Computed values

| formula | system | method | remark | result |
|---|---|---|---|---|
| defect complex of an oxygen vacancy and an added nitrogen atom near the a-Al2O3/a-InGaZn4O7 heterointerface | 0.2 Å into the a-Al2O3 from interface 1 | HSE06 | one site in one model; includes a wider rearrangement of the stack; this method missed its lab check | transition level above valence band of amorphous InGaZn4O7 (+2/+1) 1.25 eV |
| V_O in a-Ga-Zn-O (Ga:Zn = 1:2) | Δμ = 0 relative to ½O2, EF = CBM, sample 2 with 156 atoms | DD-PBE0 | a learned potential made the glass; not checked against measurements; corrected for the glass's own relaxation | lowest formation energy plus long-range migration barrier (charge +2) 5.53 eV |
| 2×1 reconstruction of the clean Si(001) surface | reaction Si2H6(g) → Si2H5* + H* (dissociative adsorption; Si2H5 goes to the Sb atom and H to the Si atom) at the two atoms of one dimer (bare Si and bare Sb), 2.36 nm² supercell | r2SCAN+rVV10 | the saddle covers only part of the step | Si-Sb distance at the transition state (a bond that the reaction forms) 3.97 Å; H-Si distance at the transition state (a bond that the reaction forms) 1.96 Å; Si-H distance at the transition state (a bond that the reaction breaks) 1.61 Å; lower bound on the transition state's imaginary frequency 227 cm-1 |
| Cu in place of one Co atom 2.1 Å below the Al/Co-terminated CoAl(110) surface | - | r2SCAN+rVV10 on rescaled rev-vdW-DF2 geometries | the same calculation in rev-vdW-DF2 missed its lab check on pure metals; the slab may have a lower magnetic state | substitution energy (Cu taken from solid Cu, Co returned to ferromagnetic solid Co) 0.52 eV; segregation energy (from the like site 4.1 Å deep, negative if this site is favored) -0.45 eV |